Simulation summary

amorphous 1:3:6 indium-gallium-zinc oxide, O atom (bonded to 1 Ga and 2 Zn at 1.80 to 1.99 Å), defect-free, melt-quenched sample 2
functional: HSE06 on r²SCAN geometries
remark: such values missed their lab check; a learned potential made the glass
NQCC C_Q for ¹⁷O: 5.78 MHz

dissociation of adsorbed TiNF3 into adsorbed TiF3 and adsorbed N on the N/Ti-terminated (100) surface of TiN
functional: harmonic transition-state theory on RPBE//rev-vdW-DF2
remark: the saddle has no imaginary mode on a rigid slab
log10 of the rate constant of the forward reaction in s⁻¹ at 200 °C: -13.7
log10 of the rate constant of the forward reaction in s⁻¹ at 300 °C: -8.8
log10 of the rate constant of the forward reaction in s⁻¹ at 400 °C: -5.3
log10 of the reverse rate constant in s⁻¹ at 300 °C, per site at unit coverages: 13.1